{"compound": "Li2ZrWO6", "space_group": "P4/m", "method": "MACE-MPA-0 (machine-learned potential)", "volume [Å³ per atom]": 12.2}
{"compound": "Fe5B2Ge", "space_group": "I4/mcm", "method": "PBE", "volume [Å³ per atom]": 10.3}
{"compound": "Mg2LiGe", "space_group": "F-43m", "method": "MS2", "volume [Å³ per atom]": 18.7}
{"compound": "titanium copper oxide (TiCu3O4)", "space_group": "P2/m", "system": "pressurized to 1.5 GPa", "method": "PET-OMat-S (machine-learned potential)", "volume [Å³ per atom]": 11.6}
{"compound": "samarium chromium phosphide (Sm3Cr2P3)", "space_group": "Cmcm", "method": "PBE", "volume [Å³ per atom]": 19.5}
{"compound": "ordered Cd0.5Hg0.5Se", "space_group": "P-4m2", "method": "r2SCAN", "volume [Å³ per atom]": 29.3}
{"compound": "InAl4BN6", "space_group": "P3m1", "method": "LDA", "volume [Å³ per atom]": 10.2}
{"compound": "CuAu-ordered Ga0.5Al0.5N", "method": "PBE", "volume [Å³ per atom]": 11.2}
{"compound": "W2CTa", "space_group": "R-3m", "method": "PBEsol", "volume [Å³ per atom]": 13.9}
{"compound": "LuVS4", "space_group": "I41/amd", "method": "PET-OMat-S+D3(BJ) (machine-learned potential)", "volume [Å³ per atom]": 22.5}
{"compound": "ordered Ge0.5Si0.5O2", "space_group": "I-4", "system": "-2.4% biaxial strain parallel to (110)", "method": "r2SCAN", "volume [Å³ per atom]": 14.8}
{"compound": "CuAu-I ordered InGaAs2", "space_group": "P-4m2", "system": "+1% uniaxial strain along [110]", "method": "PBEsol", "volume [Å³ per atom]": 25.4}